Simulation summary

When a freestanding 0.8 nm thick membrane with (100) surface orientation, made of AuAl2 (Fm-3m) (5 atomic layers thick, Al-terminated top and bottom, current in the [001] direction at 300 K) is calculated with r2SCAN (remark: not checked against measurements), the ballistic conductance per unit width is 9.59 G₀/nm, the ballistic electrical conductance divided by cross-section area is 0.928 ×10¹⁵ S/m², the per-area ballistic conductance ratio (G/A)/(G/A)_bulk is 1.27 and the σ/σ_bulk (same constant τ) is 0.860.
When the v_O–v_O pair in HfZrO4 (Pc) (O site with Hf×2, Zr×1 at ⟨d⟩ = 2.11 Å plus O site with Hf×2, Zr×2 at ⟨d⟩ = 2.19 Å, spin moment 0 μB at q = +2, 1 μB at q = +1) is calculated with HISS (remark: a lower electronic state was found; such values missed their lab check), the 0 K emission peak width (FWHM) for capture of a CBM electron by the +2 charge state is 0.50 eV.
We ran r2SCAN + Kubo-Greenwood on PBEsol geometries on O atoms randomly occupying interstitial sites in Mo3Si (Pm-3n) (N_defects/N_sites = 6.2/100, static ions, directional average) (remark: not checked against measurements; the interstitials may not be on their most stable site; another site could change it twofold or more; not fully relaxed) and found that its residual (zero-temperature) resistivity is 71.4 micro-ohm cm and its residual resistivity per unit defect concentration is 11 μΩ cm per % of sites.
When a C atom (in C2H6Al; bonded to 3 H and Al, and to Ir of the surface) of the adsorbed product of the step AlHMe2 → AlMe2* + H* on bare Ir(111) (coverage 0.98 per nm²) is calculated with RPBE ΔSCF on r2SCAN+rVV10 geometries (remark: not checked against measurements; the product may have lower forms), the core-level C 1s binding-energy shift (relative to C bonded to 3 H and Al in gaseous AlHMe2, after adding the adsorbate-free surface's work function) is -0.62 eV.